Calculated properties

LAK on r²SCAN geometries predicts that an O atom (bonded to 2 Ga and 1 Zn at 1.83 to 2.15 Å) in amorphous InGaZnO4 with a low mass density of 4.75 g cm⁻³ (melt-quench model no. 8, without defects) (remark: such values missed their lab check; a learned potential made the glass; the sign means little, as η is near 1) has an electric quadrupole coupling constant C_Q of the O-17 nucleus of -3.25 MHz.